formula	system	functional	min. Hf-O bond distance [Å]	distance from Hf to its farthest bonded O neighbor [Å]	distance from surface Hf to the bonded As atom of the adsorbate [Å]
hydroxylated monoclinic HfO2(-111) surface (2.3 terminal OH/nm², 2.3 bridging OH/nm²)	surface Hf atom (bonded to 6 O, and to As of the adsorbate; 1.9 Å below the adsorbate-free surface's top heavy atom) beside intact adsorbed AsH3, adsorption density 0.76 nm⁻²	r2SCAN+rVV10	2.02	2.24	2.99